Calculated properties

When Ba$_5$P$_9$ [Fdd2, orthorhombic] is calculated with r2SCAN+rVV10, the bare intraband plasma frequency ħω_p is 1.06 eV, the minimum Drude plasma frequency over polarization directions is 0.73 eV, the energy of the lowest plasmon mode is 12.19 eV, the fraction of incident sunlight absorbed by an opaque specimen is 71 %, the visible light transmittance of a 10 nm film is 55 % and the hyperbolic bandwidth is 0.00 eV.
When SrPt$_4$Si$_4$ [I422, tetragonal] is calculated with r²SCAN, the bare intraband plasma frequency ħω_p is 2.55 eV, the minimum Drude plasma frequency over polarization directions is 2.49 eV, the energy of the lowest plasmon mode is 17.62 eV, the fraction of incident sunlight absorbed by an opaque specimen is 58 %, the visible light transmittance of a 10 nm film is 32 % and the hyperbolic bandwidth is 0.00 eV.